{"compound": "amorphous SiO2 with 4.1 OH per nm²", "system": "reaction C2H2N3* + H2 → triazole + H* at a full inhibitor layer of 1,2,4-triazole (bound by triazole + OH* → C2H2N3* + H2O; 3.4 per nm²), 1.45 nm² cell", "method": "r2SCAN+rVV10", "remark": "one patch of a glass that a learned potential made; the slab has a lower form", "final-state (FS) bond length of the new H–Si bond [Å]": 1.47}
{"compound": "4H-polytype SiC(0001) otherwise covered by H", "system": "reaction NH2* → NH* + H* (decomposition of an adsorbed fragment; the group's H moves to a surface Si atom that is two bonds from its site) at two neighbouring top atoms (Si-NH2 and bare Si), slab model with a 0.98 nm² lateral cell", "method": "r2SCAN+rVV10", "formed H-Si bond length in the final state (FS) [Å]": 1.49}